Q: What does r2SCAN+rVV10 give for PbSe2 (C2/m, no. 12)?
A: The density is 6.74 g/cm³.

Task: estimate the r2SCAN result for Zr5Al2Sb (I4/mcm).
Answer: formation energy -0.56 eV/atom